{"compound": "MnCu(11-20)", "space_group": "#166", "system": "film 7.7 angstroms in thickness", "method": "GGA-PBE", "remark": "not the ground state", "vacuum work function [eV]": 3.9}
{"compound": "W₂Mo₅", "system": "(001)-oriented film, thickness ≈ 10 Å, indexed as {411} in the underlying cubic cell, Ta substituted for the outermost Mo", "method": "r²SCAN", "vacuum work function [eV]": 3.5}
{"compound": "NiAl₂(001)", "space_group": "#71", "system": "film 16.0 angstroms in thickness", "method": "GGA-PBEsol", "vacuum work function [eV]": 4.2}
{"compound": "Pt₄Se₅STe₂", "system": "nanosheet", "method": "PBE+D3(BJ)", "remark": "doubtful", "vacuum work function [eV]": 4.5}
{"compound": "Pt", "system": "(111)-oriented film, about 12 Å thick, with aluminum in place of the outermost platinum", "method": "GGA-PBEsol", "vacuum work function [eV]": 4.7}
{"compound": "TaNbN₂(11-20)", "space_group": "#187", "system": "film 6.0 angstroms in thickness", "method": "GGA-PBE", "vacuum work function [eV]": 3.9}
{"compound": "Mo₃B₂(100)", "space_group": "#127", "system": "film 12.1 angstroms in thickness", "method": "r²SCAN", "vacuum work function [eV]": 4.5}
{"compound": "Nb₂C", "system": "(10-10)-oriented film, about 11 Å thick, with tantalum in place of the outermost niobium", "method": "GGA-PBE", "vacuum work function [eV]": 3.6}
{"compound": "marcasite FeS₂(001)", "space_group": "#58", "system": "film 8.5 angstroms in thickness", "method": "GGA-PBE", "remark": "doubtful", "vacuum work function [eV]": 5.0}
{"compound": "TiSi", "system": "(100) film, about 10 Å thick, with Al for the outermost Si", "method": "GGA-PBE", "vacuum work function [eV]": 3.4}
{"compound": "AuCuSn₂(10-10)", "space_group": "#164", "system": "film 7.3 angstroms in thickness", "method": "GGA-PBEsol", "vacuum work function [eV]": 4.3}
{"compound": "Co₂HfSi₂(100)", "space_group": "#139", "system": "film 7.4 angstroms in thickness", "method": "GGA-PBE", "vacuum work function [eV]": 4.6}
{"compound": "B2 RuAl", "space_group": "Pm-3m", "system": "(110) surface, 6.3 Å film", "method": "DFT-LDA", "vacuum work function [eV]": 5.0}
{"compound": "HfTiN2", "space_group": "P-3m1", "system": "(10-10) surface, 5.3 Å film", "method": "RPBE", "vacuum work function [eV]": 3.4}
{"compound": "RhCo(11-20)", "space_group": "#166", "system": "film 5.2 angstroms in thickness", "method": "GGA-PBEsol", "vacuum work function [eV]": 4.6}
{"compound": "NbSSe", "space_group": "#160", "system": "nanosheet, 3L", "method": "PBE+D3(BJ)", "remark": "doubtful", "vacuum work function [eV]": 5.9}